At the r²SCAN level, pseudobrookite-type MgTi2O5 shows an electron mass (along a) of 0.98 m_e and an electron mass (along c) of 2.8 m_e.
At the r²SCAN level, Sr2ScNpO6 (P21/c) shows an electron mass (along b) of 9.8 m_e and an electron mass (at 18° from the normal to the bc plane) of 11 m_e.
According to r²SCAN, AgAlMo2O8 (C2/c) has an electron mass (along b) of 2.7 m_e, an electron mass (at 25° from the normal to the bc plane) of 2.8 m_e and an electron mass (at 10° from [10−1]) of 9.5 m_e.
At the r2SCAN+rVV10 level, RaSrTe2 (R-3m) shows an electron mass (in the ab plane) of 0.39 m_e and an electron mass (along c) of 0.38 m_e.
At the r²SCAN level, Tl6WO12 (R-3) shows an electron mass (in the ab plane) of 0.18 m_e and an electron mass (along c) of 0.16 m_e.
At the r²SCAN level, Bi3B6O14 (P1) shows an electron mass (at 11° from the normal to the ac plane) of 1.0 m_e, an electron mass (at 6° from the normal to the bc plane) of 4.4 m_e and an electron mass (at 7° from c) of 23 m_e.
At the r²SCAN level, LiBaGaN2 (C2/m) shows an electron mass (along b) of 0.18 m_e, an electron mass (at 2° from a) of 0.30 m_e and an electron mass (at 2° from the normal to the ab plane) of 0.50 m_e.
At the r2SCAN+U level, double perovskite La2NiIrO6 shows an electron mass (at 14° from the normal to the ab plane) of 1.5 m_e, an electron mass (at 14° from a) of 4.0 m_e and an electron mass (along b) of 6.6 m_e.
At the r2SCAN+rVV10 level, MgGa2I8 (C2/m) shows an electron mass (along a) of 0.38 m_e, an electron mass (along b) of 0.51 m_e and an electron mass (along c) of 2.2 m_e.
According to r2SCAN+rVV10, ordered Ba0.8Ca0.2S (R-3m) has an electron mass (in the ab plane) of 0.44 m_e and an electron mass (along c) of 0.49 m_e.
According to r²SCAN, LaGa3SnS7 (P21/c) has an electron mass (at 10° from a) of 1.4 m_e, an electron mass (at 10° from the normal to the ab plane) of 2.5 m_e and an electron mass (along b) of 2.9 m_e.
At the r²SCAN level, Tl3LaO6 (P21/m) shows an electron mass (at 14° from [10−1]) of 0.17 m_e, an electron mass (along b) of 0.20 m_e and an electron mass (at 14° from [101]) of 0.23 m_e.
At the r2SCAN+rVV10 level, Rb2KAmCl6 (R-3m) shows an electron mass (in the ab plane) of 26 m_e and an electron mass (along c) of 20 m_e.
According to r²SCAN, Ce3PuN6 (P-1) has an electron mass (at 5° from b) of 12 m_e, an electron mass (at 15° from a) of 16 m_e and an electron mass (at 14° from the normal to the ab plane) of 44 m_e.
According to r2SCAN+rVV10, GePTe (Pnna) has an electron mass (along c) of 0.48 m_e, an electron mass (along a) of 0.54 m_e and an electron mass (along b) of 2.0 m_e.
At the r²SCAN level, NaPuWO4(SO4) (I-4) shows an electron mass (in the ab plane) of 6.1 m_e and an electron mass (along c) of 7.7 m_e.
According to r2SCAN+rVV10, XeF2 (I4/mmm) has an electron mass (in the ab plane) of 1.5 m_e and an electron mass (along c) of 2.0 m_e.
At the r2SCAN+rVV10 level, Tl3La2USe6 (C2/m) shows an electron mass (at 6° from a) of 0.95 m_e, an electron mass (along b) of 1.3 m_e and an electron mass (at 6° from the normal to the ab plane) of 2.9 m_e.
At the r2SCAN+rVV10 level, C6H7K2NO9S (P-1) shows an electron mass (at 4° from the normal to the bc plane) of 6.3 m_e and an electron mass (along b) of 23 m_e.
At the r2SCAN+U+rVV10 level, ZnMn2Cl6 (C2/c) shows an electron mass (at 20° from the normal to the ab plane) of 3.0 m_e, an electron mass (at 2° from [10−1]) of 3.8 m_e and an electron mass (along b) of 9.9 m_e.
At the r2SCAN+rVV10 level, FrRb2PtO2 (Pnnm) shows an electron mass (along a) of 7.5 m_e, an electron mass (along b) of 9.8 m_e and an electron mass (along c) of 11 m_e.
According to r²SCAN, RuOsTe4 (P2/m) has an electron mass (along [101]) of 0.36 m_e, an electron mass (along b) of 1.1 m_e and an electron mass (at 11° from [10−1]) of 4.9 m_e.
According to r2SCAN+rVV10, FrAlS2 (C2/c) has an electron mass (at 20° from the normal to the ab plane) of 0.26 m_e, an electron mass (at 9° from [10−1]) of 0.32 m_e and an electron mass (along b) of 0.34 m_e.
According to r2SCAN+U, CaCoRuO6 (P312) has an electron mass (in the ab plane) of 3.1 m_e and an electron mass (along c) of 12 m_e.